First-principles data

[r2SCAN] ZnCr4Se8 (space group F-43m): m(Cr) = 2.79 μ_B
[r2SCAN] Sn2Mg3 (space group #167): shear modulus μ = 16.3 GPa, E-modulus = 43.9 GPa, Poisson's ratio = 0.34, ρ_calc = 4.11 g/cm³, modulus of hydrostatic compression = 46.9 GPa, universal elastic anisotropy (AU) = 7.4
[r²SCAN+rVV10] SnAg2BaSb2 (space group #164): CIE 1976 lightness = 81, a* value = 1, colour coordinate b* = 1, chroma in the CIE L*a*b* colour space = 1
[r2SCAN] GdYO4H2 (space group #6): effective hole mass parallel to a = 1.2 m₀, effective mass of holes in the b direction = 1.6 m₀, mh* (⊥ ab plane) = 14 m₀
[r²SCAN+U shifted to the HSE06 gap] MoCrSr2O6 (space group #12): refractive index at 3° from [001] at a wavelength of 589 nm = 2.47, refractive index along the b axis at 589 nm = 2.48, 589 nm index of refraction with vibration direction approximately normal to (100) = 2.82
[r²SCAN+rVV10] Pd2Ba2Sb (space group #15): interband imaginary permittivity ε″ at 3 eV = 10, interband imaginary permittivity ε″ at 5 eV = 6.5
[r²SCAN+U] NaMgPuCl6 (space group P-31c): size of the Mg NMR quadrupolar coupling CQ = 0.114 MHz, Mg NQR frequency ν_NQR (highest line) = 0.031 MHz, chlorine electric field gradient (Vzz) = -5.62 ×10²¹ V/m², asymmetry parameter of the electric field gradient at Cl = 0.16, size of the Cl NMR quadrupolar coupling CQ = 11.1 MHz, Cl NQR frequency ν_NQR (highest line) = 5.57 MHz
[r²SCAN+rVV10] IrCuRb2Cl6 (space group #164): average QTAIM charge of Rb = 0.88 e, average QTAIM charge of Cu = 0.71 e, average QTAIM charge of Ir = 0.99 e, average QTAIM charge of Cl = -0.58 e
[r2SCAN] wurtzite-kesterite ZnAg2SiS4: single-crystal elastic constant C46 = -0.7 GPa
[r²SCAN+rVV10] C9H18AgClN6S3 (space group #161): per-atom electron population of the occupied Ag(4d) states = 9.9, occupied Ag 4d band center relative to the valence band maximum = -2.26 eV, per-atom electron population of the occupied C(2p) states = 2.6, occupied C 2p band center relative to the valence band maximum = -6.17 eV, per-atom electron population of the occupied N(2p) states = 3.8, occupied N 2p band center relative to the valence band maximum = -6.34 eV
[r²SCAN+rVV10] Bi2PdRhSr2 (space group #72): average volume of strontium atoms by Bader partitioning = 21.1 Å³, average volume of rhodium atoms by Bader partitioning = 22.0 Å³, average volume of palladium atoms by Bader partitioning = 21.9 Å³, average volume of bismuth atoms by Bader partitioning = 38.7 Å³
[r2SCAN] Ni2Y3 (space group #65): interband imaginary permittivity ε″ at 0.5 eV = 54, interband imaginary permittivity ε″ at 0.75 eV = 39, interband imaginary permittivity ε″ at 1 eV = 30, interband imaginary permittivity ε″ at 1.25 eV = 26, interband imaginary permittivity ε″ at 1.5 eV = 23, interband imaginary permittivity ε″ at 2 eV = 18
[HSE06] KGdCoO3 (space group Cmcm): magnitude of the largest Gd magnetic moment within atomic spheres = 6.87 μ_B, magnitude of the largest Co magnetic moment within atomic spheres = 2.41 μ_B, magnitude of the largest O magnetic moment within atomic spheres = 0.13 μ_B
[r2SCAN] AgBaF4 (space group #15): slope of Eg versus pressure = 19.4 meV/GPa, calculated hydrostatic deformation potential of the gap (dE_g/dlnV) = -0.49 eV, calculated dE_g^dir/d ln V = -1.85 eV, log-log slope of magnetic moment versus volume = -0.10, modulus of hydrostatic compression = 25.2 GPa
[r2SCAN] ScGaAl2S6 (space group C2/c): electron effective mass = 0.81 m₀
[r2SCAN] Sn5Au3Sb (space group #10): per-atom electron population of the occupied Sb(5s) states = 1.8, mean energy of the filled antimony 5s states measured from the Fermi level = -9.35 eV, per-atom electron population of the occupied Sb(5p) states = 3.4, mean energy of the filled antimony 5p states measured from the Fermi level = -3.10 eV
[r²SCAN+rVV10] Bi7Cs3Se12 (space group #8): shear modulus μ = 17.7 GPa, E-modulus = 44.9 GPa, Poisson's ratio = 0.26, ρ_calc = 6.43 g/cm³, modulus of hydrostatic compression = 31.3 GPa, universal elastic anisotropy (AU) = 0.51
[r2SCAN] YSi3N5 (space group P212121): yttrium electric field gradient (Vzz) = -10.4 ×10²¹ V/m², asymmetry parameter of the electric field gradient at Y = 0.73
[r2SCAN] SnF3 (space group #15): energy above hull (E_hull) = 0.0 meV/atom, cohesion energy = 4.08 eV per atom, ρ_calc = 4.64 g/cm³, formation energy with SOC = -2.597 eV per atom
[r²SCAN shifted to the HSE06 gap] MgAcLaO4 (space group #63): direct absorption onset at α = 1 μm⁻¹ = 5.46 eV, calculated E_onset − Eg = 1.68 eV, direct absorption onset at α = 10 μm⁻¹ = 5.91 eV, coefficient of direct absorption for 589 nm light = 0.00 per μm, photovoltaic efficiency limit of a 0.5 μm film from direct optical transitions = 0.0 %
[r2SCAN] AlCo2La2 (space group #65): size of the Co NMR quadrupolar coupling CQ = 35.2 MHz, Co NQR frequency ν_NQR (highest line) = 7.43 MHz, aluminum electric field gradient (Vzz) = -1.43 ×10²¹ V/m², asymmetry parameter of the electric field gradient at Al = 0.82, size of the Al NMR quadrupolar coupling CQ = 5.06 MHz, Al NQR frequency ν_NQR (highest line) = 1.38 MHz
[HSE06] TcCd2Br8 (space group #12): calculated smallest valence-to-conduction band separation at the same k-point = 2.40 eV
[r²SCAN+U] RbAgPuBr6 (space group P-31c): distance between the nearest plutonium and bromine atoms = 2.78 Å, distance between the nearest silver and bromine atoms = 2.88 Å, distance between the nearest rubidium and bromine atoms = 3.44 Å
[r2SCAN] Al3Ti2Hf4C3 (space group #15): ħω_p = 3.66 eV, root mean square (RMS) electron velocity on the Fermi surface = 5.15 ×10⁵ m/s, ρ0λ product = 20.0 ×10⁻¹⁶ Ω m², minimum unscreened plasma frequency = 1.78 eV, maximum plasma frequency = 4.34 eV, product of bulk resistivity and mean free path (ρ0λ) along the optimal axis = 14.7 ×10⁻¹⁶ Ω m²